formula & symmetry & system & method & remark & result \\
\hline
Al(CH3CH(CH2)CH3)2(iPr-amd) adsorbed on Al-terminated Ni2Al3(10-11) & - & iPr-amd: N,N'-diisopropylacetamidinate & detailed balance with unit sticking on r2SCAN+rVV10//rev-vdW-DF2 & the same calculation in rev-vdW-DF2 missed its lab check on binding energies; some starts fell apart, so it may be short-lived & log₁₀ of the desorption rate coefficient in s⁻¹ at 200 °C 3.6; log₁₀ of the desorption rate coefficient in s⁻¹ at 300 °C 6.8; log₁₀ of the desorption rate coefficient in s⁻¹ at 400 °C 9.0 \\
dissociation of adsorbed Si$_{3}$H$_{8}$ into adsorbed SiH$_{3}$SiH$_{2}$SiH$_{2}$ and H on the Si-terminated C54-TiSi$_{2}$(111) surface precovered with 1.7 C$_{6}$H$_{6}$/nm² & - & supercell area of 1.82 nm² & RPBE//rev-vdW-DF2 & the saddle is mainly another motion than the bond's breaking & transition-state energy relative to the gas-phase reactant 0.41 eV \\
thermal ALD of Mo on Mo(110) using Mo(CO)6 and CH3CH(CH3)OH & - & doses: 10 Pa for 2 s then 100 Pa for 10 s, with 5 s purges & a mean-field microkinetic model on RPBE//rev-vdW-DF2 (worse than guessing on published processes) & this model missed its lab check; the model has no sink for the precursor's carbon, so any that stays limits growth; saturation is unsure, as dense layers rebuild the surface; unlimited, CVD-like growth from an endless supply of gas, with solid Mo2C favoured; not yet steady & net Mo GPC at 400 °C 310 atoms/nm² \\
Ta$_{2}$N & P-31m & substitutional Sb on the Ta site (Sb$_{Ta}$), chemical potentials bounded by the elemental phases or spontaneous vacancy formation, competing compounds not considered & PBEsol on r2SCAN geometries & not checked against measurements & dissolution energy of Sb from bulk Sb (Ta-rich) 4.28 eV; dissolution energy of Sb from bulk Sb (N-rich) 2.69 eV \\